Simulation summary

compound & space group & functional & result \\
\hline
ZnBeS2 & Pna21, No. 33 & HSE06 hybrid DFT & calculated minimum direct band gap 4.73 eV \\
Pt8In2Po & P4/mmm, No. 123 & r2SCAN meta-GGA & average volume per atom 17.7 Å^3/atom \\
double perovskite Ba2CaTeO6 & - & r2SCAN+U, scaled to measurement & Mn²⁺ emission energy (r2SCAN+U) 2.35 eV \\
InAlS3 & Cmc21, No. 36 & HSE06 hybrid DFT & calculated band-gap energy 3.18 eV \\